We ran r²SCAN on a Ga atom (neighbours O at 1.82, 1.86 and 1.86 Å; H at 1.58 Å; nearest metal Zn at 3.13 Å; 1.58 Å from the defect) at an O vacancy holding one H (charge 0; as H on metal; the missing O was bonded to 1 In and 2 Ga; nearest metals Ga at 1.7 Å, In at 2.3 Å, Ga at 2.5 Å, Ga at 3.5 Å and Zn at 3.6 Å) in a-InGaZnO4 at a low density of 5.53 g/cm³ (remark: a learned potential made the glass; it may ionize in a larger cell; this form is never the stable one in HSE06) and found that its net s spin on the atom (in its PAW sphere) is 0.005 electrons, its net p spin on the atom (in its PAW sphere) is 0.009 electrons and its net d spin on the atom (in its PAW sphere) is 0.002 electrons.